{"compound": "CdHgSTe", "space_group": "#8", "system": "gallium substitutional on cadmium, +1.5% biaxial strain in the (11-20) plane (indexed on the ordered cell), 12.5% Ga doping", "method": "TPSS", "theoretical energy gap between occupied and unoccupied states [eV]": 0.000}
{"compound": "cesium lanthanum lutetium sulfide Cs2LaLuS4", "space_group": "#164", "system": "hafnium substitutional on lanthanum, 1-in-4 replacement", "method": "HSE06 hybrid DFT", "remark": "doubtful", "theoretical largest spacing between adjacent energy levels near the Fermi level [eV]": 2.439, "M_tot per cell [μB]": 0.500, "largest on-site spin moment [μB]": 0.056}
{"compound": "Ti2W2Co2NiPt", "space_group": "#65", "method": "r2SCAN meta-GGA", "density of states within about 0.4 eV of the Fermi energy [states/eV per atom]": 0.893, "E_mix (ref. TiWCoPt and TiWCoNi, both Pmmm) [meV atom⁻¹]": -0.297}
{"compound": "1T-TiSe2", "method": "r2SCAN meta-GGA", "density of states within about 0.4 eV of the Fermi energy [states/eV per atom]": 0.296}
{"compound": "ZnGeWO6", "space_group": "#163", "method": "SevenNet-0 (machine-learned potential)", "C44 [GPa]": 94.58, "maximum zone-centre vibrational frequency of the computational cell [cm⁻¹]": 822.1, "Poisson's ratio ν_H in the Hill approximation": 0.322, "v_L (polycrystal) [km/s]": 6.263, "transverse sound velocity v_t of the polycrystalline aggregate [km/s]": 3.210, "Debye temperature (elastic) [K]": 488.0}
{"compound": "ZrSnGeSiO8", "space_group": "#1", "method": "MACE-MPA-0 (machine-learned potential)", "bulk modulus B [GPa]": 13}
{"compound": "francium nickel sulfide Fr2Ni3S4", "space_group": "#69", "system": "(110) surface, 5.1 Å slab", "method": "r2SCAN meta-GGA", "total magnetic moment per atom [μB per atom]": 0.2}
{"compound": "intermetallic PtPd9Ag2", "space_group": "#123", "system": "cadmium substitutional on silver, 1-in-4 replacement", "method": "r2SCAN meta-GGA", "cell length a [Å]": 3.924, "lattice constant c [Å]": 11.97, "⟨d_NN⟩ (dopant site, 12-fold coordination) [Å]": 2.803, "change in cell volume per atom [%]": 0.430}